FeAs4 (space group C2/m, no. 12) / r2SCAN meta-GGA / hydrostatic pressure coefficient of the energy gap: 2.9 meV/GPa / calculated volume deformation potential of the band gap a_V: -0.32 eV / calculated volume deformation potential of the minimum direct band gap: -0.66 eV / bulk modulus under hydrostatic loading: 109 GPa
Sr2BiGaSe5 (space group Cmc21, no. 36) / r2SCAN+rVV10 / hydrostatic pressure coefficient of the energy gap: -19.8 meV/GPa / calculated volume deformation potential of the band gap a_V: 0.88 eV / calculated volume deformation potential of the minimum direct band gap: 0.65 eV / bulk modulus under hydrostatic loading: 44.5 GPa
LiMnFeF6 (space group P321, no. 150) / r2SCAN+U / hydrostatic pressure coefficient of the energy gap: -45.1 meV/GPa / calculated volume deformation potential of the band gap a_V: 3.15 eV / calculated volume deformation potential of the minimum direct band gap: 3.12 eV / d ln M/d ln V: 0.07 / bulk modulus under hydrostatic loading: 69.9 GPa
GaRhO3 (space group R-3, no. 148) / r2SCAN meta-GGA / hydrostatic pressure coefficient of the energy gap: 14.1 meV/GPa / calculated volume deformation potential of the band gap a_V: -3.31 eV / calculated volume deformation potential of the minimum direct band gap: -3.35 eV / bulk modulus under hydrostatic loading: 235 GPa